With hybrid DFT (HSE06), we obtain for niobium chromium nitride (NbCrN) [P4/nmm] (+1.6% biaxial strain in the (100) plane, other dimensions held) a calculated E<sub>g</sub> of 0.00 eV. With PBEsol+SOC, we obtain for ruthenium germanide (Ru<sub>3</sub>Ge) [P6<sub>3</sub>/mmc] (on the lattice of Fe3Ge) a calculated E<sub>g</sub> of 0.00 eV. With DD-RSH-CAM, we obtain for C<sub>12</sub>H<sub>10</sub>Br<sub>2</sub>CdN<sub>2</sub>O<sub>4</sub> [P-1] (on the lattice of C12H10Cl2CdN2O4) a calculated E<sub>g</sub> of 5.07 eV. Calculations on zirconium titanium tin sulfide (ZrTiSnS<sub>6</sub>) [R3] (+1% biaxial strain in the (0001) plane) with HSE06+D3 yield a calculated E<sub>g</sub> of 1.19 eV. With hybrid DFT (HSE06), we obtain for titanium iron silicide (TiFe<sub>2</sub>Si<sub>3</sub>) [Cmmm] a calculated E<sub>g</sub> of 0.00 eV. Calculations on nickel vanadium tantalum oxide (Ni<sub>2</sub>VTaO<sub>6</sub>) [R3] with hybrid DFT (HSE06) yield a calculated E<sub>g</sub> of 3.07 eV. With GW (G0W0 from HSE06), we obtain for zirconium disulfide [Fd-3m] a calculated E<sub>g</sub> of 1.67 eV. In the lab, ZrS2 (1T, P-3m1) shows a band gap of 1.68 eV. Calculations on Hg<sub>6</sub>S<sub>2</sub>SeTe<sub>3</sub> [P3m1] with DFT (PBEsol) yield a calculated E<sub>g</sub> of 0.00 eV. With hybrid DFT (HSE06), we obtain for Ga<sub>3</sub>In<sub>4</sub>As<sub>4</sub>Sb<sub>3</sub> [R3m] (+1% biaxial strain in the (0001) plane) a calculated E<sub>g</sub> of 0.34 eV. With hybrid DFT (HSE06), we obtain for K<sub>3</sub>TeO<sub>3</sub>F<sub>3</sub> [R3] (+3% biaxial strain in the (0001) plane) a calculated E<sub>g</sub> of 4.63 eV. Calculations on Sr2RuZnO6 [C2/m] with DFT (r2SCAN) yield a calculated E<sub>g</sub> of 0.00 eV. Calculations on silver zinc chloride (Ag<sub>2</sub>ZnCl<sub>4</sub>) [Aem2] with CAM-B3LYP yield a calculated E<sub>g</sub> of 6.10 eV.